Computed values

| crystal | space group | theory | result |
|---|---|---|---|
| TlBiF₈ | P1̄ | r²SCAN+rVV10 | m*_DOS,e 1.13 m_0; minimum directional electron effective mass 0.86 m_0; maximum directional electron effective mass 1.46 m_0; energy separation to the next conduction band at the CBM 3.28 eV; m*_DOS,h 14.59 m_0; effective hole mass m_h* along the direction of smallest mass 3.75 m_0 |
| TlInCl₄ | I4̄2m | r²SCAN+rVV10 | m*_DOS,e 2.75 m_0; minimum directional electron effective mass 1.74 m_0; maximum directional electron effective mass 3.68 m_0; energy separation to the next conduction band at the CBM 2.66 eV; m*_DOS,h 0.84 m_0; effective hole mass m_h* along the direction of smallest mass 0.58 m_0 |
| NaInGeO₄ | Pnma | r²SCAN+rVV10 | m*_DOS,e 0.32 m_0; minimum directional electron effective mass 0.30 m_0; maximum directional electron effective mass 0.34 m_0; energy separation to the next conduction band at the CBM 2.07 eV; m*_DOS,h 9.23 m_0; effective hole mass m_h* along the direction of smallest mass 1.39 m_0 |
| SrSn2Br6 | C2/m | r²SCAN | m*_DOS,e 0.75 m_0; minimum directional electron effective mass 0.35 m_0; maximum directional electron effective mass 1.87 m_0; energy separation to the next conduction band at the CBM 0.67 eV; m*_DOS,h 9.40 m_0; effective hole mass m_h* along the direction of smallest mass 3.58 m_0 |
| melilite-type Pb₂ZnSi₂O₇ | - | r²SCAN | m*_DOS,e 0.39 m_0; minimum directional electron effective mass 0.37 m_0; maximum directional electron effective mass 0.41 m_0; energy separation to the next conduction band at the CBM 1.53 eV; m*_DOS,h 5.24 m_0; effective hole mass m_h* along the direction of smallest mass 2.85 m_0 |
| YBi₃O₄Cl₄ | Pmm2 | r²SCAN+D4 | m*_DOS,e 0.36 m_0; minimum interband spacing to the next-higher band over near-edge electron states 1.02 eV; minimum directional electron effective mass 0.32 m_0; maximum directional electron effective mass 0.50 m_0; energy separation to the next conduction band at the CBM 1.14 eV; m*_DOS,h 3.31 m_0 |
| TiGe₃O₈ | P4̄m2 | r²SCAN+rVV10 | m*_DOS,e 0.59 m_0; minimum directional electron effective mass 0.50 m_0; maximum directional electron effective mass 0.92 m_0; energy separation to the next conduction band at the CBM 1.26 eV; m*_DOS,h 11.00 m_0; effective hole mass m_h* along the direction of smallest mass 6.38 m_0 |
| HfSnO4 | Pmmm | r²SCAN+rVV10 | m*_DOS,e 0.34 m_0; minimum directional electron effective mass 0.29 m_0; maximum directional electron effective mass 0.46 m_0; energy separation to the next conduction band at the CBM 1.76 eV; m*_DOS,h 1.76 m_0; effective hole mass m_h* along the direction of smallest mass 1.71 m_0 |
| BiZnO₂Cl | P2₁/m | r²SCAN+rVV10 | m*_DOS,e 1.66 m_0; minimum directional electron effective mass 0.66 m_0; maximum directional electron effective mass 2.29 m_0; energy separation to the next conduction band at the CBM 0.63 eV; m*_DOS,h 3.82 m_0; effective hole mass m_h* along the direction of smallest mass 0.96 m_0 |
| thorium tungstate (ThW₂O₈) | P3̄m1 | r²SCAN | m*_DOS,e 4.28 m_0; minimum directional electron effective mass 1.20 m_0; maximum directional electron effective mass 12.33 m_0; energy separation to the next conduction band at the CBM 0.00 eV; m*_DOS,h 15.68 m_0; effective hole mass m_h* along the direction of smallest mass 4.18 m_0 |
| BeInF5 | C2/c | r²SCAN+rVV10 | m*_DOS,e 0.70 m_0; minimum directional electron effective mass 0.62 m_0; maximum directional electron effective mass 0.77 m_0; energy separation to the next conduction band at the CBM 2.71 eV; m*_DOS,h 6.69 m_0; effective hole mass m_h* along the direction of smallest mass 4.48 m_0 |
| BeGa2I4 | P21 | r²SCAN+rVV10 | m*_DOS,e 0.88 m_0; minimum directional electron effective mass 0.49 m_0; maximum directional electron effective mass 0.56 m_0; energy separation to the next conduction band at the CBM 0.60 eV; m*_DOS,h 1.36 m_0; effective hole mass m_h* along the direction of smallest mass 0.79 m_0 |
| wolframite-type MgWO4 | P2/c | r²SCAN | m*_DOS,e 2.92 m_0; minimum directional electron effective mass 2.01 m_0; maximum directional electron effective mass 6.39 m_0; energy separation to the next conduction band at the CBM 0.56 eV; m*_DOS,h 7.99 m_0; effective hole mass m_h* along the direction of smallest mass 2.38 m_0 |
| TlBeF₅ | I4̄ | r²SCAN+rVV10 | m*_DOS,e 0.70 m_0; minimum directional electron effective mass 0.53 m_0; maximum directional electron effective mass 0.84 m_0; energy separation to the next conduction band at the CBM 5.00 eV; m*_DOS,h 11.86 m_0; effective hole mass m_h* along the direction of smallest mass 0.87 m_0 |
| Rb2TiCl4F2 | C2/m | r²SCAN+rVV10 | m*_DOS,e 4.97 m_0; minimum directional electron effective mass 2.72 m_0; maximum directional electron effective mass 41.68 m_0; energy separation to the next conduction band at the CBM 0.75 eV; m*_DOS,h 2.65 m_0; effective hole mass m_h* along the direction of smallest mass 1.16 m_0 |